According to r²SCAN, an additional W atom dissolved in a-SiC:H (42% H) (defect charge 0, ensemble average over cells) (remark: the glass is a bond-switching model) has a total spin moment at the initial state (IS) of the hop of 0.0 Bohr magnetons, a nearest-neighbor distance of W in the initial state of migration of 1.69 angstrom and an E_strain(IS) of the amorphous host, migration of 6.81 eV.